At the PBEsol level, WMoC (P-3m1) shows a K0 of 309 GPa.